Calculated properties

formula; space group; case; functional; cleavage energy [J/m²]
GST124; R3m; freestanding sheet, layer count 2; DFT (LDA); 0.35
TaMoS4; Pm; sheet, 2 layers; PBE+D3(BJ); 0.60